At the DFT (PBEsol) level, the band of the skeletal bend at CH bonded to two C (mixed with the C-C stretch of CH bonded to two C; the highest in wavenumber of 3 such; 2 modes per cell) at the reacting site after the step N-H* + SiPh(OMe)3 → N-SiPh(OMe)2* + MeOH on β-Si₃N₄(0001) covered with NH₂ (6.0 nm⁻²) and NH (6.0 nm⁻²) (lateral cell size 1.5 nm²) (remark: not checked against measurements; the product may have lower forms) shows an IR intensity per cell with the field normal to the surface of 1.6 km/mol.